First-principles data

Calculations on tetragonal W4Mo3 in I4/mmm with DFT (r2SCAN) yield a formation energy of 0.00 eV/atom.
With DFT (PBEsol), we obtain for hexagonal Sc4InN3 in P63/mmc a shear modulus G of 103 GPa and an E of 248 GPa.
Calculations on rhombohedral Ba2Hf7O16 in R-3 with hybrid DFT (HSE06) yield a theoretical E_g^dir of 5.94 eV, a density of 9.15 g/cm3 and a decomposition energy ΔE_d (compound minus competing phases) of 38 meV atom⁻¹.
Calculations on Sc2TeO6 in P321 with r2SCAN+D4 yield a B_0 of 171 GPa.